| crystal | space group | functional | result |
|---|---|---|---|
| triclinic HgTeO3 (mercury(II) tellurite) | P-1 | r²SCAN shifted to the HSE06 gap | static index of refraction (electronic only) 2.15; optical dielectric constant 4.62; refractive index at 589 nm 2.23; birefringence in the long-wavelength limit 0.046; 589 nm birefringence 0.047; reciprocal dispersive power 20 |
| hexagonal Ti5BSb3 | P63/mcm | r²SCAN | ρλ product along the least favorable axis 34.5 ×10⁻¹⁶ Ω m² |
| C16H12N2OS | P-1 | HSE | theoretical Eg (direct) 3.64 eV; theoretical Eg (with SOC) 3.61 eV |
| monoclinic NaMo2O2(PO4)(P2O7) | P21/c | r²SCAN+U | shortest P–O distance 1.50 Å; shortest Mo–O distance 1.67 Å; shortest Na–O distance 2.35 Å |
| monoclinic C12H17ClFNO | P21 | r²SCAN+rVV10 | B/G ratio 2.76; longitudinal sound velocity 3.98 km s⁻¹; transverse sound velocity 1.97 km s⁻¹; Debye sound velocity vD 2.21 km s⁻¹; characteristic Debye temperature Θ 319 K; theoretical minimum κL 1.0 W/(m·K) |
| tetragonal ZrCo2Ga5 | I4/mmm | r²SCAN | incompressibility 125 GPa |
| triclinic C14H10CuN2O8 | P-1 | r²SCAN+rVV10 | Curie-Weiss temperature θCW -0.46 K |
| Co-1212 (Sr2YCu2CoO7) | - | r²SCAN+U shifted to the HSE06 gap | refractive index for 589 nm light polarised parallel to the a-axis 2.12; index of refraction along b at a wavelength of 589 nm 2.47; refractive index along the c axis at 589 nm 2.46 |
| Pb5O4(SO4) | P21/c | r²SCAN | lead 6s occupation number per atom 1.7; barycentre of the filled part of the Pb 6s band referenced to the valence band edge Ev -5.62 eV; lead 6p occupation number per atom 1.1; barycentre of the filled part of the Pb 6p band referenced to the valence band edge Ev -2.37 eV; sulfur 3p occupation number per atom 1.2; barycentre of the filled part of the S 3p band referenced to the valence band edge Ev -6.63 eV |
| trigonal BiSn4Te7 | P-3m1 | r²SCAN+rVV10 | density of states at the Fermi energy including spin-orbit interaction 0.38 per eV per atom |
| RbCrIO6 | C2 | r²SCAN shifted to the HSE06 gap | refractive index at 16° from [001] at a wavelength of 589 nm 1.78; refractive index for 589 nm light polarised at an angle of 16° to the b-axis 1.96; refractive index at 589 nm for light polarized at 23° to a 2.01 |
| trigonal KAg3Mn(CN)6 | P312 | r²SCAN | principal EFG component Vzz at the Mn site -0.38 ×10²¹ V/m²; asymmetry parameter of the electric field gradient at Mn 0.00; abs(CQ) for Mn 3.07 MHz; max. NQR freq. (Mn) 0.921 MHz; principal EFG component Vzz at the C site -6.19 ×10²¹ V/m²; asymmetry parameter of the electric field gradient at C 0.04 |